Simulation summary

[PBEsol on r2SCAN+rVV10 geometries] vacuum-separated HfO2 (010) slab containing 6 cation planes and constructed from the non-centrosymmetric orthorhombic structure (space group Pca2_1), c as the polar axis, 1 O removed from each side per 26 Å² cell, 2 Cl added for every O removed (remark: not checked against measurements; the bare film is only metastable): formation energy of the Cl-substituted slab from the clean slab and HCl with loss of H2O, per O replaced by 2 Cl (negative if favourable) = -1.369 eV